{"formula": "monoclinic Cu₂MnFeS₄", "sg": "Pm", "xc": "r2SCAN", "magnetization M [μB/atom]": 0.00}
{"formula": "Ti3Mo", "sg": "Fm-3m", "xc": "PBE", "magnetization M [μB/atom]": 0.52}